Calculated properties

Calculations on Fm-3m La(100) on Pm-3m KMgF3(100) with r²SCAN+rVV10 with HSE06 band edges (remark: this method failed a lab check: a barrier's change between two metals on one substrate) yield an electron barrier of 2.00 eV and a hole barrier of 7.80 eV.
With r²SCAN+rVV10, we obtain for Er(10-10) covered by TiN(100), coincidence cell 3 a work of separation of 2.32 J/m², a shortest distance across of 2.28 Å and a contact potential of -0.712 eV.